Relaxed structures from a DFT study of these cases:
- a (111) superlattice of perovskite BaTiO3 and BaZrO3; 2 and 2 cation planes in turn, stress-free
- perovskite BaZrO3; stress-free

They can include metastable forms, forms that only their symmetry keeps from distorting, and reference structures, such as a clean host or a free molecule. Many lattices were held, and may come from another functional. Learned potentials proposed many of the starting structures, and made any amorphous part.

A crystal, started in the perovskite structure (8 Ba, 24 O, 4 Ti and 4 Zr atoms), relaxed in PBEsol with the lattice free:
40
Lattice="4.0692 -4.077 0.001 4.0805 4.0863 8.1685 -4.0696 -4.0793 8.1595" pbc="T T T"
O 2.085 -2.019 0.09
O 2.083 -3.99 2.055
Ti 2.078 -2.071 2.108
O 0.123 -2.02 2.052
O 2.07 -2.032 4.035
Ba 4.044 -0.075 4.059
Ba 0.023 -0.036 4.119
Ba 0.075 -4.056 4.155
O -1.984 -2.02 4.169
O 0.123 -6.098 6.132
O -1.986 -3.991 6.134
O 2.059 -4.041 6.111
O 4.004 -2.054 6.1
O 0.035 -2.037 6.113
O 2.044 -0.093 6.099
Zr 2.032 1.985 6.125
Ti -1.992 -2.072 6.188
Ti 2.032 -2.105 6.158
O 2.044 -2.057 8.072
O -2 -2.033 8.115
Ba -0.026 -0.076 8.139
Ba -3.995 -4.057 8.235
Ba 0.023 -4.115 8.199
Ba 4.1 -0.015 8.182
O 2.07 2.044 8.173
O 0.035 -6.115 10.193
O 2.043 -4.171 10.179
O -2.01 -4.042 10.19
Ti -2.037 -2.107 10.238
O -0.065 -2.055 10.179
Zr 2.032 -2.093 10.206
O 4.102 -2.035 10.202
O 2.07 -0.007 10.201
Zr 2.097 2.043 10.261
O -2.025 -2.058 12.151
O 2.07 -2.035 12.254
Ba 0.031 -0.016 12.261
O 2.07 -4.085 14.281
O 0.033 -2.036 14.281
Zr 2.097 -2.035 14.341

A crystal, started in the perovskite structure (Ba2TiZrO6), relaxed in r2SCAN+rVV10 with the lattice free:
{"group": "Cm", "cell": {"a": 10.023, "b": 5.777, "c": 10.035, "beta": 109.54}, "sites": [["Ba", "2a", 0.2422, 0.5, 0.2512], ["Ba", "2a", 0.2447, 0, 0.751], ["Ba", "2a", 0.4904, 0, 0.4919], ["Ba", "2a", 0.4969, 0.5, 0.0103], ["O", "2a", 0.2462, 0.5, 0.7518], ["O", "2a", 0.2509, 0, 0.249], ["O", "2a", 0.4942, 0, 0.0096], ["O", "2a", 0.5, 0.5, 0.4931], ["O", "4b", 0.2411, 0.2406, 0.493], ["O", "4b", 0.2532, 0.2407, 0.0093], ["O", "4b", 0.4966, 0.2507, 0.751], ["O", "4b", 0.4988, 0.2533, 0.2523], ["Ti", "2a", 0.1131, 0, 0.3726], ["Ti", "2a", 0.3665, 0, 0.1294], ["Zr", "2a", 0.12, 0.5, 0.8812], ["Zr", "2a", 0.3661, 0.5, 0.6209]]}

A crystal, started in the perovskite structure (Ba2TiZrO6), relaxed in LDA with the lattice free:
{"group": "C2/m", "cell": {"a": 9.894, "b": 5.713, "c": 9.916, "beta": 109.43}, "sites": [["Ba", "2b", 0, 0.5, 0], ["Ba", "2c", 0, 0, 0.5], ["Ba", "4i", 0.247, 0, 0.2411], ["O", "2a", 0, 0, 0], ["O", "2d", 0, 0.5, 0.5], ["O", "4e", 0.25, 0.25, 0], ["O", "4f", 0.25, 0.25, 0.5], ["O", "4i", 0.2466, 0, 0.7588], ["O", "8j", 0.0061, 0.2405, 0.7588], ["Ti", "4i", 0.1266, 0, 0.8797], ["Zr", "4i", 0.123, 0.5, 0.369]]}
